crystal, case, method, Bader charge of the Bi atom in charge state -1 [e]
B1 lead selenide, Bi_{Se}, r²SCAN+rVV10, -0.68